hydroxylated bixbyite In2O3(111), with 3.4 bridging OH per nm², band of the bend of OH bonded to two In (one mode per cell) at the reacting site before the step O-H* + HfCl4 → O-HfCl3* + HCl, 1.8 nm² cell
functional: GGA-PBEsol
remark: such values missed their lab check in r2SCAN+rVV10
ν̃_harm: 750 cm-1

addition reaction MoOCl₃ + HCl → Mo(OH)Cl₄ in the gas phase
functional: transition-state theory with Eckart tunneling on PW6B95-D3(BJ)//ωB97X-D3(BJ)
remark: not checked against measurements; may be far slower at low pressure
log₁₀ of the rate coefficient in cm³ molecule⁻¹ s⁻¹ at 100 °C in the high-pressure limit: -20.7
log₁₀ of the rate coefficient in cm³ molecule⁻¹ s⁻¹ at 200 °C in the high-pressure limit: -19.3
log₁₀ of the rate coefficient in cm³ molecule⁻¹ s⁻¹ at 300 °C in the high-pressure limit: -18.3
log₁₀ of the rate coefficient in cm³ molecule⁻¹ s⁻¹ at 400 °C in the high-pressure limit: -17.6

gas-phase formation of MoO(SiH₃)F₃ and SiH₃F from MoOF₄ and Si₂H₆ by silylation
functional: PW6B95-D3(BJ)//ωB97X-D3(BJ)
remark: not checked against measurements
enthalpy of reaction at 298 K: -36.5 kJ/mol

gas-phase dissociation TaCl3(NEtMe)⁺ → TaCl2(NEtMe)⁺ + Cl
functional: ωB97M-V//ωB97X-D3(BJ)
remark: not checked against measurements
ΔE_diss(0 K): 4.68 eV